HSE06 hybrid DFT predicts that KMnF₄·H₂O (C2/c, monoclinic) has a sizes of the largest moments within atomic spheres (Mn) of 3.29 μB.

r2SCAN+rVV10 gives Hg3Te2S (Imm2) a formation energy of -0.2 eV/atom.

r2SCAN+rVV10 predicts that KAgTcBr₆ (P3̄1c, trigonal) has an electrons per atom (filled shells, Br 4p) of 5.4 and a band centre from the valence band top (filled shells, Br 4p) of -2.29 eV.

r2SCAN meta-GGA gives MgZn2-type DyTc₂ a states at the Fermi level per eV per atom of its element (Dy 5d) of 0.48 and a states at the Fermi level per eV per atom of its element (Tc 4d) of 1.30.